DFT results

Q: What does HSE06-D3(BJ)//r2SCAN+rVV10 with a ωB97M-V cluster correction give for the etch step (*O)2SiF2 + HF(g) → (*O)SiF3 + *OH (HF breaking the Si-O back bond; once the site has reacted with 1 HF) on amorphous SiO2 with 1.4 free OH per nm² (at the Si that starts bonded to F at 1.58, F at 1.58, O at 1.59 and O at 1.61 Å, whose 1.59 Å bond breaks, 1.45 nm² cell) (remark: r2SCAN+rVV10 missed its lab check on barriers; one patch of a glass that a learned potential made; one site of one small amorphous model; the surface is metastable, as it has a lower form)?
A: The reaction barrier measured from the adsorbed initial state is 1.05 eV, the saddle-point energy relative to the separated-reactant asymptote is 0.58 eV and the largest energy rise from any state to a later one on the reaction profile (overall barrier) is 1.05 eV.